DFT results

MoCo3 [Pm-3m], on the lattice of TaCo3
functional: rSCAN
density of states within about 0.2 eV of the Fermi level: 0.567 states/eV per atom
mean Fermi velocity: 2.837 10⁵ m/s
spin polarisation near the Fermi level: 11.46 %
largest spin moment on one atom: 0.582 μB

Sn₃SiC₂ [P3m1, No. 156], constrained to the Ge₃SiC₂ lattice
functional: r2SCAN+rVV10
theoretical band gap: 0.00 eV

α-Ti₃AlC₂
functional: PET-OMAD-S (machine-learned potential)
volume: 12.4 Å³/atom

PtNiAl2 [P4/mmm], +2.25% shear strain between [010] and [001]
functional: r²SCAN
theoretical band gap: 0.00 eV

SbBr3 [C2/m]
functional: PET-MAD-S 1.6+D3(BJ) (machine-learned potential)
remark: without LO-TO splitting
top optical phonon: 196 cm-1

rock salt VN [Fm3̄m, No. 225], constrained to the VC lattice
functional: GGA-PBE
bulk modulus: 283 GPa
experiment: VN (B1, Fm-3m): bulk modulus 268 GPa (film on MgO substrate)

CuAu-ordered Ga2AsSb [P-4m2], +1% uniaxial strain along [001], other dimensions held
functional: GGA-PBEsol
energy relative to the unstrained cell: 0.739 meV/atom
uniaxial stress, positive in tension: 0.921 GPa

Ba₄SbNbS₈ [C2/m, No. 12], uniaxial strain ε = +2.4% along [010]
functional: GGA-PBE
remark: doubtful: the k-mesh, or the interpolation on it, may be too coarse
mean distance to the nearest neighbour: 2.686 Å
shortest distance from Ba to its first shell of neighbours: 3.000 Å
longest distance from Ba to its first shell of neighbours: 3.773 Å

CdSn₃Se₄ [P4mm, No. 99]
functional: LDA
remark: doubtful
density of states within about 0.2 eV of the Fermi level: 0.257 states/eV per atom

B1 NaH, -2.25% equibiaxial strain in (001), other strain components zero
functional: GGA-PBEsol
mean distance to the nearest neighbour: 2.343 Å
shortest distance from Na to its first shell of neighbours: 2.343 Å
longest distance from Na to its first shell of neighbours: 2.397 Å

CaMg₇Sn₄ [P4̄3m, No. 215]
functional: GGA-PBE
density: 3.448 g/cm³
mean distance to the nearest neighbour: 2.970 Å
lattice constant a: 6.910 Å
mean distance from the Sn site to its 8 nearest neighbours: 2.993 Å

MgNi2O4 [Fd-3m], no spin
functional: LDA
remark: doubtful
density of states within about 0.4 eV of the Fermi level: 0.889 states/eV per atom